Computed values

When the reaction Ru(cymene)(chd)* → Ru(chd)* + cymene* on Ru(0001) precovered with 3.8 NH per nm² (1.59 nm² cell, chd: 1,3-cyclohexadiene, cymene: p-cymene) is calculated with harmonic transition-state theory on optB88-vdW//rev-vdW-DF2 (remark: the same calculation in rev-vdW-DF2 missed its lab check on clean surfaces' barriers; any barrier to entering the layer is left out; DFT didn't follow the whole path; the saddle is mainly another motion than the bond's breaking; may be too fast, as any rise to the separated fragments isn't counted), the log10 of the reactive sticking probability at 300 °C, assuming no blocking by the layer is -4.4.

When the reaction MoHCp(CO)3* → MoHCp(CO)2* + CO* on Mo(110) precovered with 11.4 O per nm² (1.75 nm² cell) is calculated with harmonic transition-state theory on optB88-vdW//rev-vdW-DF2 (remark: the same calculation in rev-vdW-DF2 missed its lab check on clean surfaces' barriers; the layer has a lower arrangement that the search missed; may be too fast, as any rise to the separated fragments isn't counted), the log10 of the reactive sticking probability at 300 °C, assuming no blocking by the layer is 0.0.